First-principles data

## amorphous InGaZnO4 of low density (4.75 g/cm³), O atom (bonded to 2 Ga and 1 Zn; to 1 In, 2 Ga and 1 Zn without the defect; 2.67 Å from the defect) at interstitial H (charge -1; as a hydroxyl; nearest metals Zn at 2.6 Å, In at 2.7 Å, Ga at 2.7 Å, Zn at 2.8 Å and Ga at 2.9 Å)
r2SCAN results
remark: not checked against measurements; a learned potential made the glass; metals trap two of the electrons, and in HSE06 such forms are almost never as stable as charge +1; includes a lasting rearrangement of the glass; without the cell's charged background, about 0.2 eV higher per unit of positive charge; with the core hole its sign may differ
initial-state O 1s binding-energy shift (relative to its element's mean in the defect-free film): 0.31 eV
initial-state O 1s binding-energy shift (relative to the same atom without the defect): -0.34 eV